{"formula": "α-quartz SiO₂(101̄0) with a vicinal silanol density of 7.6 nm⁻²", "case": "etch step (*O)3SiF + HF(g) + NH3(g) → (*O)2SiF2 + *OH + NH3(g) (HF breaking the Si-O back bond, with NH3 as the proton's relay), 1.31 nm² cell", "xc": "HSE06-D3(BJ)//r²SCAN+rVV10 with a CCSD(T) cluster correction", "remark": "r2SCAN+rVV10 missed its lab check on barriers; a better way to the gas may need less; a higher saddle may lie on the way; a proton is already shared or passed in the adsorbed state; the reference surface relaxed to a lower form", "overall barrier (largest rise from any state to a later one, desorption included) [eV]": 2.03}